At the HSE06 level, a (101) slab of zirconium niobium nitride (ZrNbN) [P4/nmm] (9.1 Å thick film) shows a theoretical energy band gap of 0.00 eV.
According to HSE06, the (010) surface of V3Mo2Ru [Cmmm] (12.8 Å film) has a theoretical energy band gap of 0.00 eV.